We ran r²SCAN+U on Be4CoCuO6 [R-3m, No. 166] and found that its decomposition energy (negative if stable) is 15 meV atom⁻¹.